Calculated properties

We ran mTASK on SSe5Sr2 in P1 and found that its orientationally averaged effective hole mass (harmonic average) is 0.645 mₑ. When Sc2CdO4 in R3m is calculated with DFT-PBEsol (remark: doubtful: two programs disagree under PBEsol), the orientationally averaged effective hole mass (harmonic average) is 1.343 mₑ. We ran r2SCAN+D3(BJ) on Ag2LaYSe4 in P2/m (remark: doubtful) and found that its orientationally averaged effective hole mass (harmonic average) is 0.532 mₑ. When Ca2H8PdPt in C2/m is calculated with MN15-L, the orientationally averaged effective hole mass (harmonic average) is 0.790 mₑ. We ran rVV10 on CaISeTl in R3m and found that its orientationally averaged effective hole mass (harmonic average) is 0.441 mₑ. When As2BIn4PSb2 in Cm is calculated with DFT-HSE06, the orientationally averaged effective hole mass (harmonic average) is 0.078 mₑ and the mixing enthalpy with respect to Cm In4BAs3Sb2 and Cm In4BP3Sb2 is 4.365 meV/atom. When MgAg2SiS4 in I-42m is calculated with SCAN+rVV10, the orientationally averaged effective hole mass (harmonic average) is 1.129 mₑ. We ran optB88-vdW on C6CaMgN6O6Sr in R3 and found that its orientationally averaged effective hole mass (harmonic average) is 2.776 mₑ. We ran DFT (LDA) on BIn3N7Sc3 in R3m and found that its orientationally averaged effective hole mass (harmonic average) is 0.473 mₑ. We ran DFT-r2SCAN on Al3AsPSb in Cm (remark: doubtful) and found that its orientationally averaged effective hole mass (harmonic average) is 0.405 mₑ. When Fr2BaCl4 in I4/mmm is calculated with DFT-PBEsol (remark: doubtful), the orientationally averaged effective hole mass (harmonic average) is 2.273 mₑ. We ran DFT (LDA) on AgAs2Ba2Li in P-6m2 and found that its orientationally averaged effective hole mass (harmonic average) is 0.087 mₑ. We ran PBEsol+D3 on Al2BaGe2O8 in P-3 (remark: doubtful) and found that its orientationally averaged effective hole mass (harmonic average) is 6.155 mₑ. When Ge2PtS6 in C2/m is calculated with r2SCAN+rVV10 (remark: doubtful), the orientationally averaged effective hole mass (harmonic average) is 0.635 mₑ. When CaClNSr in R3m is calculated with DFT-r2SCAN (remark: doubtful), the orientationally averaged effective hole mass (harmonic average) is 2.796 mₑ. We ran HSEsol on CuGa2LiS2Se2 in C2 and found that its orientationally averaged effective hole mass (harmonic average) is 0.458 mₑ, its Voigt–Reuss–Hill shear modulus is 28.49 GPa, its polycrystalline Young's modulus (Hill) is 74.04 GPa, its Γ-point frequency of the computational cell's topmost phonon branch is 409.1 cm^-1, its mixing enthalpy with respect to I-4 LiCuGa2Se4 and I-4 LiCuGa2S4 is 5.506 meV/atom and its Hill-averaged Poisson ratio is 0.299. We ran BEEF-vdW on Br6CdTi in R-3 and found that its orientationally averaged effective hole mass (harmonic average) is 1.112 mₑ, its Voigt–Reuss–Hill shear modulus is 10.58 GPa, its polycrystalline Young's modulus (Hill) is 26.98 GPa, its C11 is 32.56 GPa and its C12 is 11.14 GPa. We ran DFT-r2SCAN on Ca3SeTe2 in P-3m1 and found that its orientationally averaged effective hole mass (harmonic average) is 0.385 mₑ. When LiNbO3-type MgO3Ti is calculated with HLE17, the orientationally averaged effective hole mass (harmonic average) is 2.199 mₑ. We ran DFT-r2SCAN on RbNaBe2P2 in P4mm (remark: doubtful) and found that its orientationally averaged effective hole mass (harmonic average) is 0.452 mₑ. When AuInLiY in F-43m is calculated with DFT-HSE06 (remark: doubtful: the gap is so narrow that the bands may be inverted), the orientationally averaged effective hole mass (harmonic average) is 0.233 mₑ. We ran r2SCAN+rVV10 on AlPSe4 in I-4 (remark: doubtful) and found that its orientationally averaged effective hole mass (harmonic average) is 0.745 mₑ. We ran r2SCAN-L on K4PdPtS4 in Cm (remark: doubtful) and found that its orientationally averaged effective hole mass (harmonic average) is 1.669 mₑ. When HfS6Zr2 in C2/m is calculated with mBEEF, the orientationally averaged effective hole mass (harmonic average) is 0.865 mₑ. We ran DFT-r2SCAN on Ni5O16V4Zn in C2/m and found that its orientationally averaged effective hole mass (harmonic average) is 1.778 mₑ, its Γ-point frequency of the computational cell's topmost phonon branch is 879.5 cm^-1, its maximum site-projected spin moment is 1.643 μB and its mixing enthalpy with respect to Cmce Zn3V2O8 and Cmce Ni3V2O8 is 1.023 meV/atom. We ran BEEF-vdW on Ag2MgS4Sn in I-4 and found that its orientationally averaged effective hole mass (harmonic average) is 0.548 mₑ. We ran DFT-r2SCAN on BaO6Sr2Zn3 in C2 (remark: doubtful) and found that its orientationally averaged effective hole mass (harmonic average) is 2.407 mₑ. We ran OFR2 on O4TaY in Cmc21 (remark: doubtful) and found that its orientationally averaged effective hole mass (harmonic average) is 2.188 mₑ. We ran r2SCAN-L on CsLi2TeBr in I4mm (remark: doubtful) and found that its orientationally averaged effective hole mass (harmonic average) is 1.315 mₑ. We ran DFT-r2SCAN on Ca6HfS8 in Fm-3m and found that its orientationally averaged effective hole mass (harmonic average) is 0.671 mₑ. When MgO8P2Pb in C2/m is calculated with MGGAC (remark: doubtful), the orientationally averaged effective hole mass (harmonic average) is 2.112 mₑ. When Cu3TaSeS2Te in Cm is calculated with TM, the orientationally averaged effective hole mass (harmonic average) is 0.553 mₑ and the mixing enthalpy with respect to R3m Cu3TaS3Te and R3m Cu3TaSe3Te is -0.381 meV/atom.